DFT results

Ti5Si3 [P6_3/mcm, no. 193], Ni_Ti, most favorable crystallographically distinct site, rich conditions limited only by the pure elements or spontaneous vacancies, no other intermetallics or compounds included / RPBE on r2SCAN geometries (remark: not checked against measurements; a lower electronic state may exist) / heat of solution of bulk nickel at the Ti-rich limit 0.87 eV / heat of solution of bulk nickel at the Si-rich limit -0.33 eV
amorphous HfSiO4 network, one triplet O2 molecule, lowest-energy interstitial site of one cell, centre 3.1 Å from the nearest pristine host atom, shortest contact with the host O···Hf 2.78 Å / PBE0-D3(BJ) on r2SCAN+rVV10 geometries (remark: not checked against measurements; a learned potential made the glass; bonds of the glass change; the search can miss sites where the gas takes an electron or reacts) / binding energy of the dissolved species in the host (free gas as zero, negative if bound) -0.22 eV